| Formula | Space group | Functional | Remark | E_form [eV/atom] |
|---|---|---|---|---|
| Sc₂CAs | P6₃/mmc | PBEsol | - | -0.89 |
| CsRbCd₂As₂ | P4mm | LDA | doubtful: it includes the strain energy of another functional's geometry | -0.41 |
| ZrTi₂Al₄ | I4/mmm | PET-OMAD-S (machine-learned potential) | - | -0.43 |
| HgAlSbTe | R3m | PBEsol | - | -0.14 |
| Ti2Nb2N3 | C2/m | rSCAN | doubtful: it includes the strain energy of another functional's geometry | -1.51 |
| TaNbPd2 | P4mm | HSE06 | - | -0.45 |
| BaAlIn₃ | I4mm | HSE06 | - | -0.40 |
| RbMgRhH6 | F-43m | MACE-MPA-0 (machine-learned potential) | - | -0.17 |
| NaAgHgSiSeTe3 | P1 | PET-OMat-S (machine-learned potential) | - | -0.30 |
| TiNb₃ | Fm3̄m | MACE-MPA-0 (machine-learned potential) | - | 0.02 |
| Rb₂CaCd₂Te₄ | C2/m | PBEsol+D3 | doubtful: it includes the strain energy of another functional's geometry | -0.99 |
| RbLiZnS2 | C2/c | PET-OMat-S (machine-learned potential) | - | -1.11 |
| HfSn2S6 | R-3 | optB88-vdW | - | -0.95 |
| WNbO4 | Imm2 | WC | doubtful: it includes the strain energy of another functional's geometry | -2.14 |
| CrCdGaF₆ | P312 | r2SCAN+rVV10 | - | -2.52 |
| Sr2CuS3 | Immm | PBEsol | - | -1.49 |
| LaPdGeC | P4/nmm | PBEsol | - | -0.40 |
| La₂Ga₃C | Imm2 | PET-OMAD-S (machine-learned potential) | - | -0.29 |
| ZnCd₂Se₃ | P3m1 | r²SCAN | - | -0.77 |
| Cu3Si2 | R-3m | PBEsol | - | 0.02 |
| KAgPCl6 | C2 | LDA | doubtful: it relaxed to a cell whose proportions differ from the given one's by over 8% | -1.00 |
| ordered In₀.₆Al₀.₄P | R3m | r²SCAN | - | -0.49 |
| Hf₄Sn₂Bi₅Sb | Fmm2 | HSE06 | - | -0.22 |
| LiTiZnGa | Pmmm | vdW-DF-cx | - | -0.33 |
| MgCd₂ZnS₄ | Pm | MACE-MPA-0 (machine-learned potential) | - | -0.88 |
| Co3InN | Pm-3m | MACE-MPA-0 (machine-learned potential) | - | -0.03 |
| Mg₂PtAg | P4/mmm | PBEsol | - | -0.53 |
| Sn4Ge3Si3 | Imm2 | r2SCAN+rVV10 | doubtful: it includes the strain energy of another functional's geometry | 0.11 |
| YCu₂Al | R3̄m | HSE06 | doubtful: it includes the strain energy of another functional's geometry | -0.39 |
| RuAgZnSn | F4̄3m | optB88-vdW | - | 0.14 |
| TiTa₂C₃ | Immm | LDA | - | -0.81 |
| Y₃Ru₂In | P4/mmm | SevenNet-l3i5 (machine-learned potential) | - | -0.43 |